Computed values

According to HSE06 + transition-state theory with r2SCAN prefactors, H interstitial in an amorphous In-Ge mixed oxide (In:Ge = 5:1 by moles of metal) (155-atom cell, configuration 4) (remark: a learned potential made the glass; the activation energy is too high, to judge by measurements on In-Ga-Zn oxides) has an activation energy of the defect's diffusivity (charge +1, 100 to 400 °C) of 1.11 eV and a log10 of the diffusivity's Arrhenius prefactor in cm²/s (charge +1, 100 to 400 °C) of -1.9. At the DD-PBE0 + transition-state theory with r2SCAN prefactors level, interstitial H in amorphous In2O3 (in cells of 150 atoms) (150-atom cell, configuration 1) (remark: a learned potential made the glass; the activation energy is too high, to judge by measurements on In-Ga-Zn oxides) shows an activation energy of the defect's diffusivity (charge +1, 100 to 400 °C) of 1.21 eV and a log10 of the diffusivity's Arrhenius prefactor in cm²/s (charge +1, 100 to 400 °C) of -1.3.